Computed values

Q: What does r2SCAN give for a solute Zr atom at the [001] symmetric tilt CSL boundary Σ17(410) in fcc Cu (1 solute atom per 0.79 nm²) (remark: this method missed its lab check)?
A: The minimum segregation energy over all sites, relative to a substitutional site in bulk Cu (negative if bound) is -1.80 eV.